DFT results

free-standing (100) slab of antipolar orthorhombic (Pbca) HfO2 with 6 cation layers, indexed with a = 10.0 Å, b = 5.2 Å, c = 5.0 Å, 2 × (O → NH) per 26 Å² on each surface | LDA on r2SCAN+rVV10 geometries (remark: not checked against measurements; sensitive to the arrangement of H) | unsigned vacuum potential jump ΔV_vac between opposite faces: 0.00 eV